First-principles data

Q: What does r²SCAN give for KFe2S3 [Cmcm] (species: Si)?
A: The energy released on reacting with solid Si is 0.51 eV per Si atom and the first-step mass gain due to Si uptake is 17.1 %.

Task: estimate the r²SCAN result for MnZr2Se4 [C2/m] (species: Si).
Answer: energy released on reacting with solid Si 0.51 eV per Si atom and first-step mass gain due to Si uptake 1.8 %